Computed values

Q: What does r²SCAN+D3(BJ)-ATM give for the (110) surface of MgO2 (space group Pa-3) (3.4 Å film)?
A: The ionization energy is 6.21 eV.

Task: estimate the DFT (LDA) result for a (100) slab of KNa2VO4 (≈14-Å-thick layer, indices in the ordered crystal's lattice basis).
Answer: ionization energy 6.33 eV

Task: estimate the PBE0@PBE result for the GeSiO4 (0 0 1) surface (space group P-421m, no. 113) (slab thickness = 5.6 Å).
Answer: ionization energy 9.79 eV

Q: What does PBEsol+D3(BJ) give for the Ca2NF (0 0 1) surface (space group Fd-3m, no. 227) (slab thickness = 9.9 Å)?
A: The ionization energy is 2.33 eV.